Simulation summary

According to HSE06 on r2SCAN geometries, an In atom (bonded to 6 O; 3.97 Å from the defect) at an O vacancy (charge 0; the missing O was bonded to 1 In, 1 Ga and 2 Zn; nearest metals Zn at 1.7 Å, Zn at 1.7 Å, Ga at 1.7 Å, In at 2.4 Å and In at 3.4 Å) in amorphous InGaZnO4 quenched at 270 K/ps (remark: such values missed their lab check, which had only other elements; a learned potential made the glass; includes a lasting rearrangement of the glass) has a ¹¹⁵In C_Q of -152 MHz. According to HSE06 on r2SCAN geometries, an In atom (bonded to 5 O at 2.02 to 2.49 Å) in amorphous InGaO_x (In/Ga = 1/1) (defect-free, quenched sample 3) (remark: such values missed their lab check, which had only other elements; a learned potential made the glass) has a ¹¹⁵In C_Q of 325 MHz. At the LAK on r2SCAN geometries level, an In atom (bonded to 5 O; 3.96 Å from the defect) at an O vacancy (charge +2; the missing O was bonded to 1 In, 1 Ga and 1 Zn; nearest metals Zn at 2.1 Å, Ga at 2.4 Å, In at 2.5 Å, In at 3.0 Å and Zn at 3.0 Å) in amorphous In-Ga-Zn oxide (In:Ga:Zn = 4:2:3) (remark: such values missed their lab check, which had only other elements; a learned potential made the glass) shows a ¹¹⁵In C_Q of -224 MHz. At the HSE06 on r2SCAN geometries level, an In atom (bonded to 5 O; 2.98 Å from the defect) at interstitial H (charge +1; as a hydroxyl; nearest metals Zn at 2.4 Å, In at 2.5 Å, In at 2.7 Å, Ga at 3.0 Å and In at 3.0 Å) in amorphous InGaZnO_x (In/Ga/Zn molar ratio 3/1/2) (remark: such values missed their lab check, which had only other elements; a learned potential made the glass) shows a ¹¹⁵In C_Q of -198 MHz. At the r²SCAN level, an In atom (with a share of the trapped electrons; neighbours O at 2.07, 2.13, 2.14 and 2.40 Å; nearest metal In at 2.85 Å; 2.9 Å from the defect) at interstitial H (charge -1; as a hydroxyl; nearest metals In at 2.7 Å, In at 2.8 Å, In at 2.9 Å, In at 3.0 Å and In at 3.1 Å) in amorphous In2O3 (remark: such values missed their lab check, which had only other elements; a learned potential made the glass; it may ionize in a larger cell; metals trap two of the electrons, and in HSE06 such forms are almost never as stable as charge +1) shows a ¹¹⁵In C_Q of 342 MHz and an electric-field-gradient (EFG) asymmetry η of 0.35. At the HSE06 on r2SCAN geometries level, an In atom (neighbours O at 2.09, 2.10, 2.12, 2.18 and 2.21 Å; nearest metal Zn at 3.20 Å; 3.52 Å from the defect) at an O vacancy (charge +2; the missing O was bonded to 1 In, 1 Ga and 2 Zn; nearest metals Zn at 2.4 Å, Zn at 2.4 Å, Ga at 2.6 Å, Zn at 3.3 Å and Ga at 3.4 Å) in amorphous InGaZnO_x (In/Ga/Zn molar ratio 1/1/2) (remark: such values missed their lab check, which had only other elements; a learned potential made the glass; includes a lasting rearrangement of the glass) shows a ¹¹⁵In C_Q of 191 MHz and an electric-field-gradient (EFG) asymmetry η of 0.45. At the r²SCAN level, an In atom (bonded to 5 O; 3.56 Å from the defect) at an O vacancy holding one H (charge -1; as H on metal; the missing O was bonded to 4 In; nearest metals In at 2.2 Å, In at 2.2 Å, In at 2.2 Å, In at 2.3 Å and In at 3.6 Å) in amorphous In-Ga-Zn oxide (In:Ga:Zn = 10:1:1) (remark: such values missed their lab check, which had only other elements; a learned potential made the glass; it may ionize in a larger cell; metals trap two of the electrons, and in HSE06 such forms are almost never as stable as charge +1; the sign means little, as η is near 1) shows a ¹¹⁵In C_Q of 242 MHz and an electric-field-gradient (EFG) asymmetry η of 0.90. According to HSE06 on r2SCAN geometries, an In atom (bonded to 5 O at 2.09 to 2.23 Å) (the higher in coupling of 2 such) in amorphous In-Ga-Zn oxide (In:Ga:Zn = 2:2:1) (defect-free, quenched sample 5) (remark: such values missed their lab check, which had only other elements; a learned potential made the glass) has a ¹¹⁵In C_Q of 302 MHz. At the r²SCAN level, an In atom (bonded to 6 O; 3.65 Å from the defect) at an O vacancy holding two H (charge 0; as two H on metals; the missing O was bonded to 1 In and 3 Ga; nearest metals Ga at 2.1 Å, Ga at 2.1 Å, In at 2.3 Å, Ga at 2.8 Å and In at 3.5 Å) in amorphous In-Ga oxide (In:Ga = 1:5) (remark: such values missed their lab check, which had only other elements; a learned potential made the glass) shows a ¹¹⁵In C_Q of 181 MHz and an electric-field-gradient (EFG) asymmetry η of 0.67. According to r²SCAN, an In atom (bonded to 4 O; 3.50 Å from the defect) at interstitial H (charge +1; as a hydroxyl; nearest metals Zn at 2.4 Å, Zn at 2.5 Å, In at 2.8 Å, Ga at 3.0 Å and In at 3.1 Å) in amorphous InGaZnO_x (In/Ga/Zn molar ratio 2/1/2) (remark: such values missed their lab check, which had only other elements; a learned potential made the glass) has a ¹¹⁵In C_Q of -179 MHz and an electric-field-gradient (EFG) asymmetry η of 0.47. At the r²SCAN level, an In atom (bonded to 6 O; 3.49 Å from the defect) at interstitial H (charge -1; as a hydroxyl; nearest metals Zn at 2.5 Å, Zn at 2.5 Å, Zn at 2.6 Å, Zn at 2.6 Å and In at 2.7 Å) in amorphous InZnO_x (In/Zn = 1/2) (remark: such values missed their lab check, which had only other elements; a learned potential made the glass; it may ionize in a larger cell; metals trap two of the electrons, and in HSE06 such forms are almost never as stable as charge +1) shows a ¹¹⁵In C_Q of 285 MHz and an electric-field-gradient (EFG) asymmetry η of 0.62. According to r²SCAN, an In atom (bonded to 5 O at 2.05 to 2.14 Å) in amorphous In-Ga oxide (In:Ga = 3:1) (defect-free, quenched sample 1) (remark: such values missed their lab check, which had only other elements; a learned potential made the glass) has a ¹¹⁵In C_Q of -60 MHz and an electric-field-gradient (EFG) asymmetry η of 0.72. According to LAK on r2SCAN geometries, an In atom (bonded to 6 O; to 5 O without the defect; 3.69 Å from the defect) at interstitial H (charge +1; as a hydroxyl; nearest metals In at 2.6 Å, In at 2.6 Å, In at 2.7 Å, In at 3.2 Å and In at 3.5 Å) in amorphous InGaZnO_x (In/Ga/Zn molar ratio 4/1/1) (remark: such values missed their lab check, which had only other elements; a learned potential made the glass; the structure isn't a minimum in HSE06) has a ¹¹⁵In C_Q of -235 MHz. According to r²SCAN, an In atom (bonded to 5 O at 2.04 to 2.30 Å) in amorphous In-Ga-Zn oxide (In:Ga:Zn = 5:1:6) (defect-free, quenched sample 4) (remark: such values missed their lab check, which had only other elements; a learned potential made the glass; the sign means little, as η is near 1) has a ¹¹⁵In C_Q of -160 MHz and an electric-field-gradient (EFG) asymmetry η of 0.93. According to r2SCAN with semicore states, an In atom (bonded to 5 O at 2.08 to 2.20 Å) in amorphous InGaZnO_x (In/Ga/Zn molar ratio 2/3/1) (defect-free, quenched sample 1) (remark: such values missed their lab check, which had only other elements; a learned potential made the glass) has a ¹¹⁵In C_Q of 185 MHz. According to LAK on r2SCAN geometries, an In atom (bonded to 5 O; to 6 O without the defect; 2.31 Å from the defect) at an O vacancy (charge +2; the missing O was bonded to 2 In and 1 Zn; nearest metals In at 2.3 Å, Zn at 2.3 Å, In at 2.7 Å, Zn at 2.8 Å and Zn at 2.9 Å) in amorphous InZnO_x (In/Zn = 1/3) (remark: such values missed their lab check, which had only other elements; a learned potential made the glass) has a ¹¹⁵In C_Q of -264 MHz. According to HSE06 on r2SCAN geometries, an In atom (bonded to 6 O; 3.55 Å from the defect) at interstitial H (charge -1; as a hydroxyl; nearest metals Zn at 2.6 Å, In at 2.6 Å, Zn at 3.0 Å, In at 3.0 Å and In at 3.2 Å) in amorphous In-Ga-Zn oxide (In:Ga:Zn = 5:1:3) (remark: such values missed their lab check, which had only other elements; a learned potential made the glass; it may ionize in a larger cell; metals trap two of the electrons, and in HSE06 such forms are almost never as stable as charge +1; includes a lasting rearrangement of the glass) has a ¹¹⁵In C_Q of -354 MHz. At the r²SCAN level, an In atom (bonded to 6 O; 3.51 Å from the defect) at an O vacancy (charge 0; the missing O was bonded to 2 In and 1 Ga; nearest metals Ga at 1.6 Å, In at 1.9 Å, In at 2.6 Å, In at 3.5 Å and In at 3.7 Å) in amorphous InGaZnO_x (In/Ga/Zn molar ratio 3/1/1) (remark: such values missed their lab check, which had only other elements; a learned potential made the glass; it may ionize in a larger cell) shows a ¹¹⁵In C_Q of 170 MHz and an electric-field-gradient (EFG) asymmetry η of 0.72. According to LAK on r2SCAN geometries, an In atom (bonded to 6 O; 3.76 Å from the defect) at interstitial H (charge -1; as H on metal; nearest metals In at 1.8 Å, In at 2.2 Å, Ga at 2.3 Å, In at 2.6 Å and Ga at 3.5 Å) in amorphous In-Ga oxide (In:Ga = 2:1) (remark: such values missed their lab check, which had only other elements; a learned potential made the glass; usually not the lowest form at this charge) has a ¹¹⁵In C_Q of 278 MHz. According to r2SCAN with semicore states, an In atom (bonded to 6 O at 2.14 to 2.34 Å) in amorphous In-Ga-Zn oxide (In:Ga:Zn = 2:1:1) (defect-free, quenched sample 6) (remark: such values missed their lab check, which had only other elements; a learned potential made the glass) has a ¹¹⁵In C_Q of 183 MHz. At the LAK on r2SCAN geometries level, an In atom (bonded to 4 O and 1 H; to 5 O without the defect; 1.92 Å from the defect) at an O vacancy holding one H (charge +1; as H on metal; the missing O was bonded to 1 In, 2 Ga and 1 Zn; nearest metals Ga at 1.8 Å, Ga at 2.1 Å, In at 2.2 Å, Zn at 2.4 Å and Zn at 3.6 Å) in amorphous InGaZnO_x (In/Ga/Zn molar ratio 1/2/1) (remark: such values missed their lab check, which had only other elements; a learned potential made the glass) shows a ¹¹⁵In C_Q of 315 MHz. At the r²SCAN level, an In atom (bonded to 5 O; 2.24 Å from the defect) at an O vacancy holding one H (charge +1; as H on metal; the missing O was bonded to 3 In and 1 Zn; nearest metals Zn at 2.2 Å, In at 2.2 Å, In at 2.3 Å, In at 2.3 Å and Zn at 3.4 Å) in amorphous InZnO_x (In/Zn = 2/1) (remark: such values missed their lab check, which had only other elements; a learned potential made the glass) shows a ¹¹⁵In C_Q of -148 MHz and an electric-field-gradient (EFG) asymmetry η of 0.69. According to r²SCAN, an In atom (bonded to 5 O; to 6 O without the defect; 2.59 Å from the defect) at interstitial H (charge -1; as a hydroxyl; nearest metals In at 2.6 Å, In at 2.8 Å, Ga at 2.9 Å, Ga at 3.0 Å and Ga at 3.4 Å) in amorphous InGaO_x (In/Ga = 1/2) (remark: such values missed their lab check, which had only other elements; a learned potential made the glass; metals trap two of the electrons, and in HSE06 such forms are almost never as stable as charge +1) has a ¹¹⁵In C_Q of 180 MHz and an electric-field-gradient (EFG) asymmetry η of 0.68.